{"formula": "AlGaPAs", "sg": "Pmm2, no. 25", "case": "uniaxial [010] strain of -2.4%, laterally clamped", "xc": "GGA-PBEsol", "electron effective mass [mₑ]": 0.32}
{"formula": "Mo2W2Se3Te5", "sg": "P3m1, no. 156", "xc": "BLYP", "theoretical smallest direct gap [eV]": 0.605}
{"formula": "TaGe2", "sg": "P6222", "xc": "GGA-PBE", "frequency of the lowest Γ-point optical mode (negative values denote imaginary frequencies) [cm-1]": 72.94}
{"formula": "Ru2Co2CuAl3", "sg": "P2/m", "case": "+3% biaxial strain in the (001) plane", "xc": "r²SCAN", "theoretical band gap [eV]": 0.00}
{"formula": "Ge5Si6C5", "sg": "Cm, no. 8", "case": "at 8 gigapascals", "xc": "DFT-LDA", "longest C bond length in the first coordination shell [Å]": 2.010, "volumetric strain [%]": -5.395}
{"formula": "molybdenum dioxide", "case": "2D sheet", "xc": "GGA-PBEsol", "valence band maximum below the vacuum level [eV]": 6.63}
{"formula": "Mo4SSe7", "sg": "P3m1", "xc": "HSE06@PBE", "theoretical band gap [eV]": 1.03}
{"formula": "manganese", "sg": "I4/mmm, no. 139", "xc": "WC", "net magnetization [μB per atom]": 0.00}
{"formula": "Pd2Ge", "sg": "P63/mmc, no. 194", "case": "at 5 gigapascals", "xc": "GGA-PBEsol", "volume per atom [Å³ per atom]": 14.3}
{"formula": "AsSbSeTe2", "sg": "P21/m", "xc": "SCAN", "remark": "doubtful: it includes the strain energy of another functional's geometry", "formation energy [eV/atom]": -0.09}
{"formula": "CuNb", "sg": "Cmcm", "xc": "GGA-PBE", "DOS within ~0.2 eV of EF [states/eV per atom]": 0.786}
{"formula": "In4PAs2Sb", "sg": "Amm2, no. 38", "xc": "r²SCAN", "remark": "doubtful: it includes the strain energy of another functional's geometry", "formation energy [eV/atom]": -0.31}
{"formula": "Ni7Co2Fe2Cu", "sg": "P-4m2, no. 115", "case": "+1.12% [110]/[001] shear strain", "xc": "GGA-PBEsol", "net magnetization [μB per atom]": 1.03}
{"formula": "NiCoMn2", "sg": "P4/mmm, no. 123", "xc": "r²SCAN", "remark": "doubtful", "spin polarization near the Fermi level [%]": 67.95}
{"formula": "FeCoB", "sg": "Pbcm", "case": "+1.5% uniaxial strain along [001], other dimensions held", "xc": "GGA-PBE", "DOS within ~0.4 eV of EF [states/eV per atom]": 0.846, "spin polarization near the Fermi level [%]": -39.38, "largest single-site spin moment (m_max) [Bohr magnetons]": 2.077, "energy relative to the unstrained structure [meV/atom]": 2.026, "σ_uniaxial (tensile > 0) [GPa]": 5.107}
{"formula": "GaPd2RhV2", "sg": "P-3m1, no. 164", "xc": "GGA-PBE", "lattice parameter a [Å]": 4.290, "lattice parameter c [Å]": 11.00}